transition-state theory on rev-vdW-DF2//r²SCAN+rVV10 run on clean (100)-oriented TiN surface, reaction [C4H9S]* + Ru(acac)2(CO)2 → [C4H9S]Ru(acac)2(CO)* + CO (Ru(acac)2(CO)2 = bis(acetylacetonato)dicarbonylruthenium) at a full inhibitor layer of butanethiol (bound by BuSH → C4H9S* + ½ H2; 5.6 per nm²), less one molecule per cell,, 1.78 nm² cell, gas at 10 Pa (remark: not checked against measurements; a higher saddle may lie on the way; a structure isn't fully relaxed; from a constrained structure, not a true saddle; the products lie above the transition state; the reference layer relaxed to a lower form; with estimated vibrations) finished: log10 of the reaction probability per surface collision at 250 °C = -39.3